First-principles data

[WC] rhombohedral Li2NbOsS6 (lithium niobium osmium sulfide) (R-3) (remark: doubtful: it includes the strain energy of another functional's geometry): formation energy = -0.67 eV per atom
[PET-OMAD-S (machine-learned potential)] orthorhombic Pd-Au-In compound PdAuIn8 (C222): formation energy = -0.17 eV per atom